First-principles data

Formula, Functional, Remark, Bond dissociation energy at 0 K [eV]
gas-phase dissociation InH(OiPr) → InH + OiPr, B2GP-PLYP-D3(BJ)//ωB97X-D3(BJ), not checked against measurements, 1.96